amorphous SiO2 with 4.1 OH per nm², band of the Si-O stretch of O bonded to Mo and Si (mixed with the antisymmetric Mo-O stretch of O bonded to Mo and Si; one mode per cell) at the reacting site after the step O-H* + O-MoOCl3* → (O)2MoOCl2* + HCl (earlier: MoOCl4 binds at O-H and loses Cl as HCl), 1.5 nm² cell by r2SCAN+rVV10 (remark: not checked against measurements; one small patch, and a learned potential made the glass; the product may have lower forms) → infrared intensity per cell for polarization perpendicular to the surface 2.5 km/mol